Ti2Nb5 (C2/m)
functional: r²SCAN
D_calc: 7.49 g/cm3
E_compound − E_competing phases: 27 meV/atom
E_coh: 5.91 eV per atom
DOS(E_F): 1.53 per eV per atom

Ag2WSe4 (I-42m)
functional: PBEsol, with HSE06's band energies
acoustic-mode share of the resistance to electron transport, to the nearest 5 percent: 35 %
momentum relaxation time τ_m of electrons: 56 fs
electron mobility along the highest-mobility axis (full matrix elements): 220 cm²/Vs
magnitude of the thermoelectric power α for electron doping of 10¹⁸ cm⁻³ within that model: 390 μV K⁻¹
conduction-band density-of-states mass from the HSE06 band structure: 0.68 m0
electron mobility perpendicular to the c axis: 220 cm²/Vs

In2Si2O7 (P21/c)
functional: r²SCAN
formation energy: -2.51 eV per atom

(010) BaB2S4 surface (Cc)
functional: r²SCAN+rVV10
surface energy σ: 0.33 J/m2